r²SCAN predicts that a Ga atom (neighbours O at 1.85, 1.87 and 1.92 Å; nearest metal Zn at 3.12 Å; 1.91 Å from the defect) with the most spin in its sphere at an O vacancy holding one H (charge 0; as H on metal; the missing O was bonded to 2 Ga and 1 Zn; nearest metals Zn at 1.8 Å, Ga at 1.9 Å, Ga at 1.9 Å, Zn at 3.2 Å and In at 3.3 Å) in amorphous form of InGaZnO4 (remark: not checked against measurements; a learned potential made the glass; it may ionize in a larger cell; this method's Ga and In couplings were 30 to 70% too small in two measured radicals; the isotropic part lacks core polarization; this form is never the stable one in HSE06) has a ⁶⁹Ga isotropic hyperfine coupling constant of 3193 MHz, a principal value of A(⁶⁹Ga) with the smallest magnitude of 3119 MHz, a principal value of A(⁶⁹Ga) with the second-largest magnitude of 3119 MHz and a gallium-69 principal hyperfine parameter A of largest magnitude of 3342 MHz.
LAK on r2SCAN geometries gives a Ga atom (neighbours O at 1.78, 1.84, 1.90 and 1.91 Å; nearest metal Ga at 2.92 Å; 4.43 Å from the defect) at an O vacancy (charge +1; the missing O was bonded to 3 Ga; nearest metals Ga at 1.5 Å, Ga at 1.9 Å, Ga at 2.2 Å, Ga at 3.2 Å and Ga at 3.6 Å) in amorphous gallium zinc oxide with an atomic Ga:Zn ratio of 5:1 (remark: not checked against measurements; a learned potential made the glass; the isotropic part lacks core polarization; this form is never the stable one in HSE06) a ⁶⁹Ga isotropic hyperfine coupling constant of 17.4 MHz, a principal value of A(⁶⁹Ga) with the smallest magnitude of 15.3 MHz, a principal value of A(⁶⁹Ga) with the second-largest magnitude of 15.9 MHz and a gallium-69 principal hyperfine parameter A of largest magnitude of 21.0 MHz.